Compound	Space group	Functional	Remark	Mixing enthalpy with respect to I4̄2m MgCd₂HgSe₄ and I4̄2m MgPb₂HgSe₄ [meV/atom]
MgCdPbHgSe₄	I4̄, tetragonal	HSE06	doubtful: the cell and its end members may not have kept one structure	5.247